DFT results

At the r²SCAN with HSE06 band edges level, 4H-SiC (0001) with a Tl overlayer (remark: this method failed its lab check) shows an n-SBH of 1.07 eV and a p-SBH of 2.06 eV.
At the DFT (r2SCAN) level, Nb impurity at the Ni site of the NiSi(010)/Si(001) heterointerface (incorporated dose: 1.69x10^14 at/cm2) (remark: a lone dopant may differ; an idealized interface; this method failed its lab check) shows an n-type SBH of 0.53 eV and a SBH for holes of 0.25 eV.
At the r²SCAN+rVV10 with HSE06 band edges level, ScS (100) on La3TaO7 (001) (remark: this method failed a lab check: a barrier's change between two metals on one substrate) shows an n-SBH of 0.70 eV and a p-SBH of 4.23 eV.
At the r²SCAN with HSE06 band edges level, AlGaN2 (000-1) with a TaN overlayer (remark: this method failed its lab check) shows an n-SBH of 1.85 eV and a p-SBH of 2.33 eV.